WC run on SnZr₃ (Pm-3m) finished: D(E) averaged from about 0.4 eV below to about 0.4 eV above EF = 1.257 states/eV per atom
r²SCAN run on VPt (P4/mmm), +4.5% biaxial strain in the (100) plane, other dimensions held finished: min. optical phonon freq. at Γ (imag. as negative) = 122.5 cm⁻¹